MgSn<sub>3</sub>O<sub>4</sub> (Cmcm) by PBEsol (remark: without LO-TO splitting) => top optical phonon 617 cm⁻¹